First-principles data

Ga1 In2 Sb3 Te9, 2D form / PET-OMat-S (machine-learned potential) (remark: doubtful: the cell and its end members may not have kept one structure) / mixing enthalpy ΔH_mix with respect to InSbTe3 and GaSbTe3 in the same 2D structure -0.738 meV/atom